{"compound": "CaGeTe2", "space_group": "P4/mmm", "method": "r²SCAN", "energy relative to the R-3m order [meV/atom]": -16.84}
{"compound": "LiYbTe2", "space_group": "P4/mmm", "method": "PET-OMat-S (machine-learned potential)", "energy relative to the R-3m order [meV/atom]": 86.56}
{"compound": "Ba₂PdS", "space_group": "P4/mmm", "method": "HSE06", "energy relative to the R-3m order [meV/atom]": -10.31}
{"compound": "LaTlS₂", "space_group": "P2/m", "system": "ordered, space group P2/m, 67% unlike pairs", "method": "HSE06", "remark": "doubtful: it includes the strain energy of another functional's geometry", "energy relative to the R-3m order [meV/atom]": 230.8}
{"compound": "Au₂SnSb", "space_group": "Fd-3m", "method": "MS-PBEl", "remark": "doubtful: it includes the strain energy of another functional's geometry", "energy relative to the R-3m order [meV/atom]": 0.076}
{"compound": "La₂InTe", "space_group": "R-3m", "system": "C2/m site ordering", "method": "RPA@r2SCAN", "remark": "doubtful: it includes the strain energy of another functional's geometry", "energy relative to the R-3m order [meV/atom]": 0.078}
{"compound": "Pb₂SnCdTe₄", "space_group": "R3m", "system": "ordered, space group R3m, 10% unlike pairs", "method": "r²SCAN", "energy relative to the R-3m order [meV/atom]": 0.418}
{"compound": "InSbTe₂", "space_group": "P4/mmm", "method": "RPA@r2SCAN", "energy relative to the R-3m order [meV/atom]": 2.489}
{"compound": "Zr3TaSe8", "space_group": "P2/m", "method": "OFR2", "remark": "doubtful: it includes the strain energy of another functional's geometry", "energy relative to the R-3m order [meV/atom]": 4.483}
{"compound": "ordered Zr₀.₂₅Ti₀.₇₅S₂", "space_group": "P2/m", "method": "r2SCAN+D3(BJ)", "energy relative to the R-3m order [meV/atom]": 2.727}
{"compound": "Ba₂Ir₃Pt", "space_group": "C2/m", "method": "PBEsol", "remark": "doubtful", "energy relative to the R-3m order [meV/atom]": 1.133}
{"compound": "Sb₂AsTe", "space_group": "C2/m", "system": "ordered, space group P2/m, 50% unlike pairs", "method": "PBEsol+SOC", "remark": "doubtful: it includes the strain energy of another functional's geometry", "energy relative to the R-3m order [meV/atom]": 1.604}
{"compound": "ordered NaBr₀.₅I₀.₅", "space_group": "Imma", "method": "HSE12", "remark": "doubtful: it includes the strain energy of another functional's geometry", "energy relative to the R-3m order [meV/atom]": 5.423}
{"compound": "Y₅Ti₃N₈", "space_group": "R-3m", "system": "ordered, space group C2/m, 50% unlike pairs", "method": "SevenNet-0 (machine-learned potential)", "energy relative to the R-3m order [meV/atom]": 0.000}
{"compound": "PdAu", "space_group": "Fd-3m", "method": "PBEsol", "energy relative to the R-3m order [meV/atom]": -1.059}